Simulation summary

We ran r2SCAN with a full core hole on an O atom (neighbours Ga at 1.85 Å (which has 4 O), In at 2.02 Å (5 O), Zn at 2.07 Å (4 O)) in low-density a-InGaZnO₄ (ρ = 4.75 g/cm³) (sample 7, generated by quenching, no defect introduced, smeared by 1 eV, energy axis anchored to the peak position measured for ZnO) (remark: not checked against measurements; a learned potential made the glass) and found that its absolute height of the 1st of 2 peaks in the oxygen K-edge absorption spectrum is 1.05 Mb and its oxygen K-edge photoabsorption cross section at peak 2 of 2 is 0.72 Mb.